1T-HfSe2 in P-3m1 by rVV10 -> highest Γ-point phonon frequency of the simulation cell 206.2 cm-1
tetragonal ordered CsBa$_{0.5}$Sr$_{0.5}$Cl$_3$ in P4/m by r2SCAN meta-GGA -> highest Γ-point phonon frequency of the simulation cell 229.4 cm-1
monoclinic ordered K$_{0.5}$Na$_{0.5}$H$_2$N in Pm by DFT (PBEsol) -> highest Γ-point phonon frequency of the simulation cell 3375 cm-1
monoclinic Y$_2$S$_3$ (yttrium sulfide) in C2/m by r2SCAN meta-GGA -> highest Γ-point phonon frequency of the simulation cell 310.6 cm-1
rhombohedral Co$_4$As$_3$PSeS$_3$ in R3 by HSE06 hybrid DFT -> highest Γ-point phonon frequency of the simulation cell 425.8 cm-1, enthalpy of mixing ΔH$_{mix}$ from the R3 end members Co$_4$P$_4$SeS$_3$ and Co$_4$As$_4$SeS$_3$ -1.419 meV per atom
orthorhombic Ir$_3$Fe in Fmmm by r2SCAN meta-GGA (remark: doubtful) -> highest Γ-point phonon frequency of the simulation cell 228.0 cm-1
orthorhombic ordered ZrSi$_{0.5}$Ge$_{0.5}$Te$_{0.5}$Se$_{0.5}$ in Pmm2 by MACE-MPA-0 (machine-learned potential) (remark: doubtful: it relaxed to a cell whose proportions differ from the given one's by over 8%) -> highest Γ-point phonon frequency of the simulation cell 268.6 cm-1, enthalpy of mixing ΔH$_{mix}$ from the P4mm end members Zr$_2$Si$_2$TeSe and Zr$_2$Ge$_2$TeSe 2.012 meV per atom
Li2ZnSnS2Se2 in C2 by r2SCAN meta-GGA -> highest Γ-point phonon frequency of the simulation cell 379.9 cm-1
monoclinic CdTi$_2$ in C2/m by DFT (PBEsol) -> highest Γ-point phonon frequency of the simulation cell 290.6 cm-1
cubic ordered Mg$_{0.75}$Zn$_{1.25}$Ge in P$\bar{4}$3m by PET-OMAD-S (machine-learned potential) -> highest Γ-point phonon frequency of the simulation cell 264.0 cm-1
triclinic ordered Zr$_{0.5}$Ti$_{0.5}$S$_2$ in P$\bar{1}$ by DFT (PBEsol) -> highest Γ-point phonon frequency of the simulation cell 405.2 cm-1, enthalpy of mixing ΔH$_{mix}$ from the P21/c end members TiS$_2$ and ZrS$_2$ 14.17 meV per atom
rhombohedral PtNiF$_6$ in R$\bar{3}$ by PET-OMat-S (machine-learned potential) -> highest Γ-point phonon frequency of the simulation cell 589.4 cm-1